Within PBEsol, ThCr2Si2-type Co$_{2}$P$_{2}$Sr(101) (3.5 Å film) is found to have a workfunction of 4.61 eV.
AgPd$_{3}$(100) (I4/mmm, tetragonal) (5.8 Å film) was studied in r2SCAN, where its workfunction equals 4.93 eV.
A film with its surfaces parallel to the (10$\bar{1}$0) planes of zinc (about 11 Å thick, with Mg for the outermost Zn) was studied in PBEsol, where its workfunction equals 3.78 eV.
Within PBE, SbSe$_{4}$V(110) (Imma, orthorhombic) (5.2 Å film) is found to have a workfunction of 4.58 eV.